Ti4Co7Ge6 (Im-3m) by DFT (r2SCAN) -> incompressibility 174 GPa
BaGa(BO₃)F₂ (P6₃/m) by DFT (r2SCAN) -> incompressibility 78 GPa
Y2NCl3 (Pbcn) by DFT (r2SCAN) -> incompressibility 65 GPa
Cu₂RhO₂(SeO₄) (C2/c) by DFT (r2SCAN) -> incompressibility 141 GPa
Ba₃Bi₂ (I4̄2d) by r²SCAN+rVV10 -> incompressibility 24 GPa
Gd2Pt3InGa4 (Cmc21) by DFT (r2SCAN) -> incompressibility 118 GPa
BaCa2AgF8 (P-1) by DFT (r2SCAN) -> incompressibility 59 GPa
A15 Zr₃Sn by DFT (r2SCAN) -> incompressibility 106 GPa
TiTa₈W₂ (C2/m) by DFT (r2SCAN) -> incompressibility 206 GPa
BiCdO2Cl (P21/m) by r²SCAN+rVV10 -> incompressibility 58 GPa
Y₅Co₂B₆ (R3̄m) by DFT (r2SCAN) -> incompressibility 104 GPa
SrIn₂CrF₈ (P1̄) by r²SCAN+U -> incompressibility 41 GPa